DFT results

crystal, system, functional, remark, result
Si–O bond cleavage in Si(OSiH₃)₂(OH)-OSiH₃ (a cluster model of SiO₂) by NH₃ in aqueous solution, "3 further explicit waters, etchant at 1 mol/L, associative path", ωB97M-V/C-PCM//B3LYP-D4, this method missed its lab check, "Gibbs free energy of the reactant complex relative to the separated reactants at 25 °C 16.5 kJ/mol; first transition-state free energy referenced to the reactants at infinite separation (silicon–nitrogen bond formation, 25 °C) 58.5 kJ/mol; ΔG for forming the first intermediate, an adduct, from the separate reactants at 25 °C 50.8 kJ/mol; ΔG(separated reactants → transition state 2) for forming the Si–O bond at 25 °C 87.6 kJ/mol; Gibbs free energy of the second intermediate (adduct) relative to the separated reactants at 25 °C 83.6 kJ/mol; TS3 Gibbs energy vs. free reactants (2 H transfers, 25 °C) 114.2 kJ/mol"
the gas-phase reaction Cd(OtBu)2 → Cd(OH)(OtBu) + Me2C=CH2, -, transition-state theory on r2SCAN-D4//PBE0-D3(BJ), not checked against measurements, log10 of the HPL rate constant k∞ in s⁻¹ at 200 °C -10.9; log10 of the HPL rate constant k∞ in s⁻¹ at 300 °C -6.5; log10 of the HPL rate constant k∞ in s⁻¹ at 400 °C -3.4
P(CH3)3 adsorbed on Al-terminated θ-CuAl2(001) precovered with 10.9 Al per nm², 1.46 nm² cell, r2SCAN+rVV10//rev-vdW-DF2, the same calculation in rev-vdW-DF2 missed its lab check on clean surfaces, E_ad (negative = bound) -1.37 eV; shift in adsorption energy vs. the clean surface (positive if weaker) -0.05 eV
a-SiO₂ with 4.1 F atoms/nm², "etch step (*O)SiF3 + HCl(g) → *OH + SiClF3(g) (HCl breaking the last Si-O back bond; once the site has reacted with 1 HF), at the Si that starts bonded to F at 1.56, F at 1.57, F at 1.57 and O at 1.61 Å, whose 1.61 Å bond breaks, 1.45 nm² cell", HSE06-D3(BJ)//r2SCAN+rVV10, "r2SCAN+rVV10 missed its lab check on barriers; one patch of a glass that a learned potential made; one site of one small amorphous model; the surface is metastable, as it has a lower form", reaction barrier measured from the adsorbed initial state 1.35 eV; TS energy relative to isolated reactants 1.17 eV; activation energy of the reverse reaction starting from the adsorbed products 1.27 eV
first transition state in the aqueous cleavage of the Si-Si bond of Si(OH)3-SiH3 (a cluster model of silicon) by water (helped by HF), "3 further explicit waters, etchant at 1 mol/L, associative path; at this point: Si-O forms", ωB97M-V/SMD//B3LYP-D4, -, Si-Si Wiberg bond order (bond to the leaving group) 0.91; IAO-derived charge of the silicon center 1.51 e; IAO atomic charge on the departing Si atom 0.34 e; bond order (Wiberg) of the nascent Si–O bond 0.18
a-TiO₂ slab with 4.1 surface OH per nm², "inhibitor layer of ethanol (bound by EtOH + OH* → C2H5O* + H2O), 1.46 nm² cell, 0.7 molecules per nm²", r2SCAN+rVV10, one patch of a glass that a learned potential made; sensitive to the site, "mean d(O-Ti) of the bonds to the surface 1.78 Å; mean q_B of the largest adsorbed fragment of each molecule -0.47 e; μ_cell(inhibited) − μ_cell(uninhibited), positive for the positive end outward 0.09 e Å"
HCl/Mo(110), -, r2SCAN+rVV10//rev-vdW-DF2, "the same calculation in rev-vdW-DF2 missed its lab check; some starts fell apart, so it may be short-lived", E_ad (negative = bound) -0.43 eV
elementary step MoF₃* → MoF₂* + F* on β-Mo₂N(001) (Mo/N termination), -, optB88-vdW//rev-vdW-DF2, the same calculation in rev-vdW-DF2 missed its lab check, transition-state energy relative to the adsorbed reactant 0.40 eV